PBE0-D3(BJ)/SMD//B3LYP-D4 predicts that the Zr-O bond-breaking step in wet etching of ZrO2 (modeled by the Zr(OH)3-OZr(OH)3 cluster) by liquid water (+3 explicit H2O, pure H2O, hydrolysis) (remark: this method missed its lab check; the metal has fewer neighbors than in many solids, so may react far more easily than its film; the metal may hold too few waters; ωB97M-V's barriers on metals are below measured ones; forms with a further bridge, which can be much lower, were left out) has a free energy of activation ΔG_act (25 °C, max. rise from reactants or any prior minimum) of 43.8 kJ mol⁻¹ and a log10(k_Eyring/s⁻¹) per bond at 25 °C in pure water of 5.1.

HSE06 on r²SCAN geometries gives an In atom (bonded to 5 O; 3.05 Å from the defect) at interstitial H (charge -1; as H on metal; nearest metals Zn at 1.7 Å, In at 1.9 Å, Zn at 2.4 Å, In at 3.1 Å and Ga at 3.5 Å) in amorphous InGaZnO4 (remark: such values missed their lab check, which had only other elements; a learned potential made the glass; usually not the lowest form at this charge) a nuclear quadrupole interaction constant C_Q(¹¹⁵In) of -353 MHz.

ωB97X-D3(BJ) gives the gas-phase oxidative addition W(CO)5 + NH3 → WH(NH2)(CO)5 an activation entropy at 298 K and 1 bar relative to the separated reactants on the singlet surface of -138.5 J/(mol K) and a zero-point vibrational energy contribution to the enthalpy of activation from separated reactants along the singlet path of -7.1 kJ mol⁻¹.

HSE06 on r²SCAN+rVV10 geometries predicts that TiO2:Pb (α-PbO2 structure, 1 Pb_Ti and 1 V_O in the 8-f.u. cell) (energetically preferred among sampled configurations, mechanically free, P1 structure) (remark: not checked against measurements; the α-PbO2-type cell is partly reconstructed; the α-PbO2-type cell's phonons weren't tested) has a calculated E_gap of 3.92 eV.

RPBE//rev-vdW-DF2 gives Ir(cyclo[CH2CH2CHCHCH2CHCHCH])(EtCp) adsorbed on Al/Ir-terminated IrAl(110) (remark: the same calculation in rev-vdW-DF2 missed its lab check) a formation energy, ΔE_form, using solid Ir, CH4 gas and H2 gas as references of 18.72 eV.

r²SCAN-D4//PBE0-D3(BJ) predicts that the gas-phase reaction Al(N(CH3)2)2Cp → Al(CH3NCH2)Cp + HN(CH3)2 (remark: not checked against measurements) has an enthalpy change for the reaction at 298 K of 241.3 kJ mol⁻¹.

ωB97M-V/SMD//B3LYP-D4 with no outer waters gives [BiCl3(H2O)3] in water (six-coordinate octahedral, total spin 0) an intrinsic atomic orbital (IAO) charge of the Bi atom of 1.46 e, a mean IAO partial charge on the Cl ligands of -0.58 e, a mean q_IAO per H₂O ligand of 0.09 e and a q_IAO(most positive H) of 0.426 e.

r²SCAN+rVV10 gives the reaction Si-O + HF → Si-F + H-O of one molecule with one Si-O bond in a-Zn2SiO4 (at one 1.64 Å bond picked for a low transition state, with the attacked Si bonded to 4 O, and the leaving O to 1 Si and 2 Zn at angles of 108° and 125° to the bond, in the product) (remark: a learned potential made the glass; other bonds change too) a Bader atomic charge Q of the attacked silicon centre of 3.23 e, a Bader charge of the leaving oxygen of -1.26 e, a partial charge (Bader) on the molecule's F of -0.87 e and a transferred-H Bader charge of 0.63 e.

PBE0-D3(BJ)//ωB97X-D3(BJ) gives the gas-phase dissociation Si(OH)(OMe)3 → Si(OMe)3 + OH (remark: not checked against measurements) a bond dissociation energy at 0 K of 5.64 eV.

HSE06 hybrid DFT gives near-interface oxygen vacancy in a-SiO2/a-InGaZnO4, structural model 2 (at a depth of 1.8 Å in amorphous SiO2 from interface 2, with 1 In and 1 Si nearest neighbors) (remark: one site in one model; one charge is only metastable; not converged with the cell's size; this method missed its lab check; includes rebonding) a ΔQ between the relaxed geometries of charge states +2 and 0 of 20.6 amu^½ Å.

r2SCAN meta-GGA gives nitrogen substituting for oxygen in amorphous indium gallium zinc oxide (In:Ga:Zn = 2:1:2) (at an O site with original Zn–O bonds of 1.93 and 1.93 Å and In–O bonds of 2.16 and 2.22 Å) (remark: a learned potential made the glass; not checked against measurements, and a related check on crystals missed; one site in one model) a (-/+) transition level above the valence band of 0.46 eV.

transition-state theory on rev-vdW-DF2//r²SCAN+rVV10 gives the reaction C4H7O2* + H* → C3H8 + CO2* at a full inhibitor layer of butanoic acid (bound by nPrCOOH + NH2* → C4H7O2* + NH3; 4.3 per nm²) on NH2/NH-terminated amorphous Si3N4 (4.3 NH2/nm², 4.3 NH/nm²) (surface cell area 1.16 nm²) (remark: r2SCAN+rVV10 missed its lab check on layers' densities and losses; its edge-sharing tetrahedra may be unusually reactive; one patch of a glass that a learned potential made; the slab has a lower form) a kB T² d ln k_fwd/dT at 250 °C of 3.30 eV, a log10 of the forward rate coefficient in s⁻¹ at 250 °C of -18.4 and a log10 of the back-reaction rate constant in s⁻¹ at 250 °C of -18.8.

RPBE//rev-vdW-DF2 gives the reaction MoOCl2* → MoOCl* + Cl* on Mo(111) (remark: this method puts whole depositions too far uphill) a ΔE_rxn (species adsorbed separately) of -0.10 eV.

B3LYP-D4/C-PCM predicts that the third TS of the aqueous Si(NH2)3-NHSi(CH3)3 + HF reaction (Si-N bond-breaking pathway, cluster model of SiCN) (3 further explicit waters, etchant at 1 mol/L, associative path; at this point: H transfer) has a r(Si–N_leaving) of 1.883 Å and a modulus of the imaginary frequency ωi of 1058 cm^-1.

HSE06 on r²SCAN+rVV10 geometries predicts that Hf0.5Zr0.5O2 (Pca2₁) doped with Ce at 6.25% of the cation sublattice ((111) thin film, in-plane biaxial strain +1%, one Hf15Zr15Ce2O64 quasirandom supercell, homogeneous ferroelectric switching along the Pbcm path in which O²⁻ penetrates the cation planes) has a calculated E_gap (at the transition state) of 3.89 eV.

rev-vdW-DF2 predicts that a single Cu adatom on θ-TaN(0001), with a full layer of NH in the places of the next N (remark: an idealized termination) has a minimum adatom–N distance at the TS of the lowest-barrier hop of 2.12 Å, a height above the topmost atom of the clean surface at the saddle point of the lowest-barrier hop of 0.29 Å, a Bader charge at the transition state of the lowest-barrier hop of 0.41 e and a magnitude of the Hirshfeld atomic spin population N↑ − N↓ of the adatom at the easiest hop's saddle point of 0.00 μB.